Al-vacancy-assisted migration of Al-site Zr in face-centered cubic aluminum (path: the lowest for long-range travel) was studied in r²SCAN (remark: the same calculation in PBEsol missed its lab check), where its pressure derivative of the migration barrier, dE_m/dP equals -1.9 Å³, its rate of change of the diffusion barrier with equibiaxial tensile strain in the (111) plane, lowest value over orientations equals -3 meV/%, its highest slope of migration energy vs. tensile biaxial strain in the (111) plane among hop orientations equals 29 meV/%, its min. dE_m/dε over orientations (uniaxial stress ∥ [100], tensile ε > 0) equals -86 meV/% and its largest (most positive) strain coefficient of the migration energy among orientations, under uniaxial tension along [100] equals 48 meV/%. Within ωB97M-V//r²SCAN+rVV10, the reaction O-H* + HfCp2Cl2 → O-Hf(C5H5)2Cl* + HCl (HfCp2Cl2 = dichlorobis(cyclopentadienyl)hafnium) at a full inhibitor layer of bis(dimethylamino)dimethylsilane (bound by SiMe2(NMe2)2 + H* → SiC4H12N* + C2H7N; 2.1 per nm²) on amorphous SiO2 with 4.1 OH per nm² (1.45 nm² cell) (remark: not checked against measurements; an unconfirmed saddle; one patch of a glass that a learned potential made; the slab has a lower form) is found to have a transition-state energy relative to the separated reactants of 0.58 eV, an E_a from the adsorbed state of 1.57 eV and a transition-state energy difference between the inhibited and uninhibited surfaces (inhibited − uninhibited, each at its best site) of 1.01 eV. the decomposition SiHI2* → SiI2* + H* over Ni-terminated δ-Ni2Si(100), indexed with b < a < c was studied in rev-vdW-DF2 (remark: this method missed its lab check), where its activation energy from the adsorbed reactant equals 0.39 eV. Substitutional Mg on the Ga site next to substitutional F on the O site in beta-gallium oxide in C2/m, no. 12 (minimum-energy configuration at every charge state) was studied in r²SCAN (remark: not checked against measurements), where its defect relaxation volume for q = 0 equals 3.3 Å³, its rate of change of formation energy with (001) in-plane biaxial tensile strain at charge 0 equals -58 meV/% and its strain coefficient of the formation energy for uniaxial stress along [100], tension positive, charge state q = 0 equals -11 meV/%. AlEt3 adsorbed on bare θ-TaN(0001), ending in Ta (molecularly adsorbed at 1.12 per nm²) was studied in r²SCAN+rVV10 (remark: the surface is metastable, as it has a lower form), where its shortest Al(adsorbate)-Ta(surface) bond length equals 2.76 Å, its shortest C(adsorbate)-Ta(surface) bond length equals 2.60 Å, its shortest H(adsorbate)-Ta(surface) bond length equals 2.09 Å, its largest Δr(Al–C) upon adsorption equals 0.060 Å and its largest Δr(C–H) upon adsorption equals 0.053 Å. Within non-spin-polarized r²SCAN+rVV10//rev-vdW-DF2, *HCHO → *CH2 + *O over Mo(111) (remark: the same calculation in rev-vdW-DF2 missed its lab check; these minima needn't be the lowest) is found to have a forward barrier height from the neighbouring reactant-side minimum to the transition state of 0.672 eV and a reverse activation energy relative to the adjacent product-side local minimum of 0.954 eV. Within HSE, self-trapped holes (peroxide, charge state +2) in amorphous In-Zn-O (In:Zn = 5:1) (on atoms within a few Å of an O site at the top of the valence band, originally bonded to Zn at 1.97 Å, Zn at 1.99 Å, In at 2.11 Å, In at 2.28 Å, Fermi level at the conduction band minimum, against the perfect film) (remark: a learned potential made the glass; not checked against measurements, and a related check on crystals missed; one site in one model) is found to have a ΔE_f (charge +2) of 1.88 eV. Within HSE06 on r²SCAN geometries, a Ga atom (bonded to 5 O; 2.82 Å from the defect) at interstitial H (charge -1; as H on metal; nearest metals Zn at 1.6 Å, Ga at 1.9 Å, Zn at 2.3 Å, Ga at 2.8 Å and Ga at 3.0 Å) in amorphous indium gallium zinc oxide with an atomic ratio of In:Ga:Zn = 2:3:1 (remark: such values missed their lab check; a learned potential made the glass; usually not the lowest form at this charge) is found to have a ⁷¹Ga C_Q of 11.2 MHz. Within r²SCAN, a Ga atom (neighbours O at 1.86, 1.87, 1.87 and 1.88 Å; nearest metal Ga at 3.04 Å; 2.17 Å from the defect) at an O vacancy holding one H (charge 0; as H on metal; the missing O was bonded to 3 Ga; nearest metals Ga at 1.7 Å, Ga at 1.9 Å, Ga at 2.2 Å, In at 3.1 Å and Ga at 3.4 Å) in amorphous indium gallium oxide with an atomic In:Ga ratio of 1:5 (remark: not checked against measurements; a learned potential made the glass; this method's Ga and In couplings were 30 to 70% too small in two measured radicals; the isotropic part lacks core polarization; this form is never the stable one in HSE06) is found to have a ⁶⁹Ga isotropic hyperfine coupling constant of 43.0 MHz, a ⁶⁹Ga principal hyperfine coupling (smallest in magnitude) of 42.5 MHz, a ⁶⁹Ga hyperfine principal value (intermediate in magnitude) of 43.1 MHz and a principal ⁶⁹Ga HFCC (largest in magnitude) of 43.4 MHz. the gas-phase reaction SiI4 → SiI3 + I was studied in ωB97M(2)//PBE0-D3(BJ), where its DH_298 (bond dissociation enthalpy) equals 275.0 kJ mol⁻¹. Within PBE0-D3(BJ)/SMD//B3LYP-D4, the aqueous cleavage of the Si-Si bond of SiH3-SiH3 (a cluster model of silicon) by water (helped by ethylenediamine) (3 further explicit waters, etchant at 1 mol/L, associative path) (remark: this method missed its lab check) is found to have a Gibbs free energy barrier at 25 °C (largest rise from the reactants or any preceding minimum) of 66.5 kJ mol⁻¹ and a decadic logarithm of the Eyring–Polanyi rate per bond in s⁻¹ at 25 °C with etchant at 1 mol dm⁻³ of 1.2. Within r²SCAN + dilute-defect thermodynamics, Ru2Si in Pnma, no. 62 (off-stoichiometric, +0.2 at.% Ru) (remark: this method missed its lab check on diffusion in compounds; a lower path may exist) is found to have an apparent c-axis diffusion activation energy at 300 °C, Ru antisite–vacancy complex mechanism, formation plus migration of 5.15 eV, an apparent c-axis diffusion activation energy at 300 °C, Si antisite–vacancy complex mechanism, formation plus migration of 5.16 eV, an effective activation energy for divacancy-mediated diffusion along the c axis at 300 °C (formation + migration) of 5.25 eV and an E_a,eff for Si_i-mediated diffusion along [001] at 300 °C (formation + migration) of 4.61 eV. the gas-phase reaction Hf(CH3O)3Cp + C6H5OH → Hf(OC6H5)(CH3O)3 + CpH (second reactant: a molecular model of a phenolic hydroxyl; surface modeled: an oxidised carbon mask, or a resist) was studied in transition-state theory with Eckart tunneling on ωB97M-V//ωB97X-D3(BJ) (remark: not checked against measurements; part of the path wasn't followed, so the barrier may be higher), where its log10 of the fraction of collisions leading to reaction at 100 °C (high-pressure limit) equals -13.7, its log10 of the fraction of collisions leading to reaction at 200 °C (high-pressure limit) equals -12.4, its log10 of the fraction of collisions leading to reaction at 300 °C (high-pressure limit) equals -11.4 and its log10 of the fraction of collisions leading to reaction at 400 °C (high-pressure limit) equals -10.7. Within ωB97M-V//ωB97X-D3(BJ), the gas-phase reaction of Hf(N(CH3)2)4 with SiH4 to form Hf(N(CH3)2)3(SiH3) and HN(CH3)2 is found to have an Eckart transmission coefficient for the highest-energy transition state at 100 °C of 3.2, an Eckart transmission coefficient for the highest-energy transition state at 200 °C of 2.1, an Eckart transmission coefficient for the highest-energy transition state at 300 °C of 1.6 and an Eckart transmission coefficient for the highest-energy transition state at 400 °C of 1.4. A surface O atom (bonded to 3 Ru, and to Ga of the adsorbate; level with the adsorbate-free surface's top heavy atom) beside intact adsorbed GaEt3 on Ru(0001) with one hcp-bound O atom per four top-layer Ru atoms (2×2 periodicity) (surface coverage 0.99 nm⁻²) was studied in r²SCAN on r²SCAN+rVV10 geometries (remark: at best metastable, as a reacted form is lower), where its Bader charge on O in the ground state equals -1.01 e and its Bader charge on core-ionised O, counting the hole's positive charge equals -0.73 e. a bilayer of H-WSTe (Te-W-S from the bottom) on WSe2 sliding from AbA BcB to AbA CaC stacking (site order bottom to top, uppercase = anion, coherently strained layers) was studied in LDA (remark: not checked against measurements), where its in-plane lattice constant equals 3.276 Å, its change in the vacuum-to-vacuum electric potential difference, top minus bottom equals 91.9 mV, its switchable 2D polarization (half the absolute change in out-of-plane dipole moment per unit area) equals 0.407 pC/m, its energy barrier for sliding out of AbA CaC stacking equals 22.54 meV per unit cell, its sliding barrier per area (initial stacking AbA CaC) equals 2.426 meV/Å² and its sliding barrier (out of AbA BcB stacking) equals 12.72 meV per unit cell. An O atom (neighbours Ga at 1.90 Å (which has 3 O), Zn at 1.97 Å (4 O), Zn at 2.09 Å (5 O), Zn at 2.20 Å (4 O); 2.43 Å from the defect) at an O vacancy holding one H (charge 0; as H on metal; the missing O was bonded to 1 Ga and 2 Zn; nearest metals Ga at 1.7 Å, Zn at 1.8 Å, Zn at 2.2 Å, Zn at 2.6 Å and Ga at 3.2 Å) in amorphous indium gallium zinc oxide with an atomic ratio of In:Ga:Zn = 1:3:6 was studied in LAK on r²SCAN geometries (remark: a learned potential made the glass; this form is never the stable one in HSE06), where its integrated s spin density within the atom's PAW sphere equals 0.001 electrons and its l = 1 projected spin population in the atom's PAW augmentation sphere equals 0.035 electrons. the reactant complex of the gas-phase reaction MoCp2 + Si(NH2)4 → MoH(NHSi(NH2)3)Cp2 (triplet; second reactant: a molecular model of an amino group; surface modeled: silicon nitride) was studied in ωB97X-D3(BJ), where its entropy minus the summed entropies of the isolated reactants, all at 1 bar and 298 K equals -145.9 J/(mol K), its sum of Hirshfeld charges on the atoms of the first reactant equals 0.01 e and its α minus β electron population on the first reactant's atoms equals 1.98. Within ωB97M-V//r²SCAN+rVV10, the reaction SiH2* → Si* + H2(g) (elimination from an adsorbed fragment; the group's H leaves with one of its own H atoms) bridging neighbouring atoms of two dimers in one row (Si and Si) on otherwise H-covered Si(001)-2×1 (2.36 nm² cell) (remark: not checked against measurements) is found to have an activation barrier of 2.08 eV and a reverse reaction barrier relative to the adsorbed product state of 0.65 eV. Within r²SCAN+rVV10//rev-vdW-DF2, the surface step Ti(CH3)Br3* + H* → TiBr3* + CH4* on γ-TiAl(110) terminated by Al (remark: the same calculation in rev-vdW-DF2 missed its lab check; a much lower path may exist; the slab's lower magnetic state isn't used) is found to have a ΔE‡ from the separately adsorbed reactants of 1.56 eV. Within DD-r²SCAN, substitutional Si on the Zr site in monoclinic zirconia (spin magnetic moments of 1 and 0 μB in charge states +1 and 0, respectively, metastable in charge state 0) (remark: it has rearranged away from the named sites) is found to have a ΔQ in the one-dimensional configuration coordinate diagram (+1/0) of 2.81 amu^½ Å and a largest shift in atomic position between the relaxed +1 and 0 charge states of 0.22 Å. the gas-phase dissociative ionization e⁻ + GaMe2(tBu) → GaMe2 + tBu⁺ + 2 e⁻ was studied in r²SCAN-D4//ωB97X-D3(BJ) (remark: not checked against measurements), where its thermochemical threshold E_th(0 K) equals 9.20 eV. Within RPBE//rev-vdW-DF2, the reaction CHC* → C2* + H* on Si-terminated MnP-type RhSi(011) (axes b < a < c) is found to have an activation energy from the adsorbed reactant of 1.90 eV. Cd on Si's site in Si2ON2 in Cmc21 was studied in DD-RSH-CAM (remark: the host's gap may be too wide), where its transition level ε(2-/4-) measured from the VBM equals 7.22 eV and its transition level ε(2-/4-) measured down from the CBM equals 0.89 eV.